With r2SCAN+U fit to orders, we obtain for SrCrO2 [P4/mmm] (transition: Néel) a Curie-Weiss temperature from energy mapping of -1194 K, a spin-wave bandwidth (total-energy mapping method) of 115 meV and a magnon velocity from energy mapping of 46.2 km/s.

With r2SCAN+U fit to orders, we obtain for BaCoO2 [P3121] (transition: Néel) a Curie-Weiss temperature from energy mapping of -302 K, a spin-wave bandwidth (total-energy mapping method) of 48 meV and a magnon velocity from energy mapping of 16.3 km/s.

Calculations on SrMn2P2 [I4/mmm] (transition: Néel) with r2SCAN fit to orders yield a Curie-Weiss temperature from energy mapping of -2151 K, a spin-wave bandwidth (total-energy mapping method) of 241 meV and a magnon velocity from energy mapping of 63.0 km/s.

Calculations on MnO [P63/mmc] (transition: Néel) with r2SCAN+U fit to orders yield a Curie-Weiss temperature from energy mapping of -512 K, a spin-wave bandwidth (total-energy mapping method) of 35 meV and a magnon velocity from energy mapping of 12.9 km/s. As measured, MnO (fcc, Fm-3m) has a Curie-Weiss temperature of -610 K.

Calculations on Rb2MnCl5 [P4/mmm] (transition: Néel) with r2SCAN+U+rVV10 fit to orders yield a Curie-Weiss temperature from energy mapping of -213 K, a spin-wave bandwidth (total-energy mapping method) of 28 meV and a magnon velocity from energy mapping of 21.0 km/s.

Calculations on Mn3O4 [I41/a] (transition: Curie) with r2SCAN+U fit to orders yield a Curie-Weiss temperature from energy mapping of -88 K. Experiment gives Mn3O4 (tetragonal spinel, I41/amd) a Curie-Weiss temperature of -230 K (from susceptibility at 80-340 K, magnetic susceptibility).

With r2SCAN+U fit to orders, we obtain for Mn3O2F2 [Imma] (transition: Curie) a Curie-Weiss temperature from energy mapping of -381 K.

With r2SCAN+U fit to orders, we obtain for CsCoO2 [C2/c] (transition: Néel) a Curie-Weiss temperature from energy mapping of -1297 K, a spin-wave bandwidth (total-energy mapping method) of 151 meV and a magnon velocity from energy mapping of 51.8 km/s.